Compound & Space group & Theory & Result \\
\hline
Ba$_{12}$Pt$_2$Au$_5$ & C2/m & r2SCAN & calculated band gap with SOC 0.00 eV \\
Eu$_5$Pb$_3$ & I4/mcm & r2SCAN & N(E$_F$) 1.47 per eV per atom \\